Compound  Space group  System  Functional  Remark  Result
Cu2CdSiSe3S  Cm  -  r²SCAN  signs depend on the cell's orientation  piezoelectric strain constant d31 -1.3 pC/N; piezoelectric strain constant d32 1.3 pC/N; piezoelectric strain constant d33 0.9 pC/N; piezoelectric strain constant d35 0.2 pC/N
Ba2 Fe4 O11 Sr2  Cmmm, No. 65  T = 600 K  r2SCAN+U  metallic, and in good metals electrons carry most of the heat; the lattice part leaves out scattering by electrons, so may be too high  single-grain lattice thermal conductivity κ$_l$ (a axis, 100 nm grain) 1.8 W/m·K; κ$_L$ ∥ b (within one 100 nm grain) 1.6 W/m·K; grain-interior phonon thermal conductivity parallel to c at 100 nm grain size 2.3 W/m·K
Ag2 Ba1 F6  P-31m, No. 162  -  PBEsol+U  without LO-TO splitting  top zone-centre optical mode 431 cm-1
Au2 Ba1 F8  I-4, No. 82  -  r²SCAN  -  Froehlich coupling parameter of the electron polaron 14.4; effective longitudinal optical phonon frequency 23 meV
Sn1 Te4 Zn2  P-42m, No. 111  holes in the valence band  r2SCAN + spin-orbit coupling  The undoped crystal's own electrons and holes change the coefficient by 10 μV/K or more up to 10¹⁹ per cm³ at 300 K, up to 10²⁰ at 600 K and up to 10²⁰ at 900 K, and the second set's often at heavier doping and lower temperature too. Those values, of which some even have their sign reversed, hang on the gap, and on giving electrons and holes the same relaxation time. r2SCAN usually makes a gap too narrow. HSE06 gives these bands a gap of 0.19 eV  S (600 K, doping 1e+18 cm⁻³) -56 μV/K; S (600 K, doping 1e+19 cm⁻³) -7 μV/K; S (600 K, doping 1e+20 cm⁻³) 162 μV/K; S (600 K, doping 1e+21 cm⁻³) 81 μV/K
Mn2VSe6  C2/m  -  r2SCAN+rVV10  -  upper limit of the phonon spectrum 293 cm-1; centroid of the phonon DOS 161 cm-1; Debye temperature from the mean phonon frequency 309 K; widest gap in the phonon density of states 0 cm-1; zero-point energy correction 30.0 meV per atom; c$_v$ at 298 K 0.334 J/(g K)
Ag1 B2 Ba2 O6  C2/m, No. 12  T = 300 K  r²SCAN  -  size of cubic forces relative to harmonic forces in per cent for classical thermal motion 16; 4ph percentage of the scattering rate of heat-carrying modes 11; coherences' conductivity κ$_C$ as a percentage of total lattice thermal conductivity 6
Bi1 Se3 Si1  R-3, No. 148  T = 300 K  r2SCAN+rVV10  -  κ-weighted median phonon group velocity for transport along the least conductive direction 1.1 km/s; median phonon lifetime (heat-carrying modes, minimum-κ direction) 62 ps